{"compound": "A-La2O3", "system": "point defect Zr_La, charge 0, spin 1/2, about Cs symmetry, nucleus: La with 7 O at 2.37 to 2.78 Å, 3.53 Å from the atom with the most spin, mean of 2 alike", "method": "r2SCAN on HSE06 geometries", "remark": "this charge is never the stable one", "∫(ρ↑ − ρ↓) dV over the atom's Voronoi cell [electrons]": 0.026}
{"compound": "OH-terminated α-cristobalite SiO2(101) with 4.9 single Si-OH groups per nm²", "system": "band of the antisymmetric C-H stretch of CH3 bonded to N (the 2nd highest in wavenumber of 3 such; 3 modes per cell) at the reacting site after the step Hf-O-H* + SiH(NMe2)3 → Hf-O-SiH(NMe2)2* + HNMe2 (earlier: HfCl4 binds at O-H and loses Cl as HCl, then H2O replaces the grafted group's Cl with OH, releasing HCl (three times)), supercell cross-section 1.6 nm²", "method": "rev-vdW-DF2", "remark": "such values missed their lab check in r2SCAN+rVV10; the product may have lower forms", "intensity-weighted centroid of the harmonic frequencies [cm-1]": 2969}
{"compound": "c-In2O3", "system": "point defect N_O, total magnetic moment 2 μB for q = +3 and 1 μB for q = +2", "method": "DD-r2SCAN", "remark": "such values missed their lab check", "reorganization energy in charge state +3, from the optimized geometry of charge state +2 [eV]": 1.36, "S (q = +3, from the q = +2 geometry)": 45, "effective phonon energy at charge +3, +3/+2 configuration coordinate [meV]": 28, "reorganization energy in charge state +2, from the optimized geometry of charge state +3 [eV]": 1.46, "S (q = +2, from the q = +3 geometry)": 46, "effective phonon energy at charge +2, +3/+2 configuration coordinate [meV]": 29}
{"compound": "amorphous In-Ga mixed oxide with a molar In-to-Ga ratio of 1:2", "system": "O atom (bonded to 3 Ga; 3.78 Å from the defect) at interstitial H (charge -1; as a hydroxyl; nearest metals Ga at 2.4 Å, In at 2.8 Å, Ga at 2.9 Å, Ga at 3.1 Å and Ga at 3.4 Å)", "method": "HSE06 on r2SCAN geometries", "remark": "such values missed their lab check; a learned potential made the glass; metals trap two of the electrons, and in HSE06 such forms are almost never as stable as charge +1", "C_Q(¹⁷O) [MHz]": 5.62}
{"compound": "periodic (001) heterostructure of alternating CaTiO3 and CaHfO3 perovskite layers", "system": "alternating 1 and 1 cation layers, zero stress, space group P21, pseudocubic axes with a ≤ b", "method": "DFT-LDA", "remark": "the same calculation in PBEsol on the r2SCAN+rVV10 structure missed its lab check", "optical dielectric constant ε_opt (E ∥ a)": 5.19, "high-frequency relative permittivity ε∞ in the b direction": 5.22, "electronic (ion-clamped) permittivity along c": 5.23}
{"compound": "ZrSiO4", "space_group": "I41/amd", "system": "Y on Zr's site next to a vacancy of O, charge 0, spin 1/2, about Cs symmetry, nucleus: O with 1 Si at 1.61 Å and 2 Zr at 2.15 to 2.30 Å, 1.61 Å from the atom with the most spin, mean of 2 alike", "method": "r2SCAN on HSE06 geometries", "remark": "this charge is never the stable one", "¹⁷O nuclear quadrupole coupling e²Qq/h [MHz]": -2.86, "∫(ρ↑ − ρ↓) dV over the atom's Voronoi cell [electrons]": 0.057}
{"compound": "NbB2", "space_group": "P6/mmm", "system": "Li migration by the interstitial mechanism", "method": "r2SCAN meta-GGA", "net Bader charge of the Li atom in the transition state [e]": 0.74, "magnetic moment of Li at the transition state [Bohr magnetons]": 0, "transition-state relaxation volume [Å3]": 10.2, "minimum Li-B distance at the transition state [Å]": 1.88, "minimum Li-Nb distance at the transition state [Å]": 2.00}
{"compound": "adsorbate-free α-Al2O3(1-102)", "system": "ordered monolayer of the thiol C8H18S (R-SH → RS* + H*, R = octyl, H* on a surface anion), 2.74 molecules/nm², 2 per cell", "method": "r2SCAN+rVV10 on rev-vdW-DF2 geometries", "remark": "not checked against measurements", "SAM formation energy per molecule vs the unfunctionalized surface and gas-phase precursor (negative if exothermic) [eV]": -2.04}
{"compound": "first TS in the Si-N bond-breaking reaction of HF2⁻(aq) with the SiBN model cluster Si(NH2)3-NHBH2", "system": "3 further explicit waters, etchant at 1 mol/L, associative path; at this point: Si-F forms and H transfer", "method": "ωB97M-V/SMD//B3LYP-D4", "Wiberg bond order between the central Si and the leaving N": 0.61, "charge of the central Si in Knizia's intrinsic atomic orbital scheme [e]": 1.73, "charge of the departing N atom in the intrinsic atomic orbital basis [e]": -0.93, "Wiberg bond index (WBI) for the incipient Si–F bond": 0.25}
{"compound": "antiparallel-oriented AlS-on-PtS2 heterobilayer (GaSe-type AlS), AbC-BaaB", "system": "registry given bottom first, anions in caps, strained to a shared lattice constant a", "method": "optB86b-vdW", "remark": "not checked against measurements", "VBM relative to the vacuum level above [eV]": -6.072, "CBM energy referenced to the top-surface vacuum level [eV]": -4.575}
{"compound": "monoclinic HfO2", "space_group": "P2_1/c, No. 14", "system": "Sn_Hf-Sr_Hf pair, charge -2, atom: O with 1 Sn at 1.95 Å, 1 Hf at 2.03 Å and 1 Sr at 2.30 Å, 2.0 Å from the defect", "method": "r2SCAN ΔSCF", "remark": "such values missed their lab check", "O 1s BE shift referenced to the same crystallographic site in the pristine host [eV]": -0.83, "O 1s core-level binding energy shift relative to the average over O sites in the perfect crystal [eV]": -1.08, "initial-state contribution to the O 1s core-level shift relative to the same site in the perfect crystal [eV]": -0.85, "screening contribution to the O 1s binding-energy shift with respect to the corresponding site in the pristine crystal [eV]": 0.02}
{"compound": "a-In-Nb-O (In:Nb = 5:1) containing an H_i defect", "system": "per-site values, averaged", "method": "HSE06 hybrid DFT", "remark": "a learned potential made the glass; not checked against measurements; some of its traps are shallow in r2SCAN, and may ionise in a larger cell", "relative energy of OH beside two trapped electrons with respect to the hydride (q = -1) [eV]": -0.63}
{"compound": "protonolysis channel of the gas-phase TaBr5 + (CH3)3CNH2 reaction leading to Ta((CH3)3CNH)Br4 + HBr", "method": "ωB97M-V//ωB97X-D3(BJ)", "remark": "this method missed its lab check on transition metals' reaction enthalpies", "H(products) − H(reactants) at 298 K [kJ mol⁻¹]": 4.3, "reaction Gibbs energy ΔrG at 100 °C and 1 bar [kJ mol⁻¹]": 10.7, "reaction Gibbs energy ΔrG at 200 °C and 1 bar [kJ mol⁻¹]": 12.8, "reaction Gibbs energy ΔrG at 300 °C and 1 bar [kJ mol⁻¹]": 14.9, "reaction Gibbs energy ΔrG at 400 °C and 1 bar [kJ mol⁻¹]": 16.9}
{"compound": "bare AlN(10-10)", "system": "band of the torsion of CH3 bonded to N (mixed with the motion of the slab's own bonds; 5 modes per cell) at the reacting site after the step Hf(NMe2)4 → Hf(NMe2)3* + NMe2*, 0.9 nm² cell", "method": "DFT (PBEsol)", "remark": "the product may have lower forms; less sure, as it couples to atoms that were held", "intensity-weighted centroid of the harmonic frequencies [cm-1]": 312}
{"compound": "lone W adatom on the Mo-alloyed Ru(0001) surface, with Mo in 25% of top-layer sites", "method": "DFT (PBEsol)", "remark": "not checked against measurements; the added element's arrangement is assumed", "hopping barrier along the easiest diffusion direction [eV]": 1.115}
{"compound": "SiH2Cl2 on an otherwise clean Nb(110) surface", "system": "adsorbed as the whole molecule, 0.81 per square nanometre", "method": "r2SCAN+rVV10", "remark": "at best metastable, as a reacted form is lower in r2SCAN+rVV10", "adsorption-induced deformation energy of the surface [eV]": 0.40, "E(adsorbate in adsorbed geometry) − E(relaxed free adsorbate) [eV]": 2.51, "interaction energy of the deformed adsorbate and surface [eV]": -5.29, "Ec^nl contribution to E_ads [eV]": -0.41, "ΔZPE of adsorption [eV]": -0.04, "highest-frequency harmonic mode of the adsorbate [cm-1]": 1416}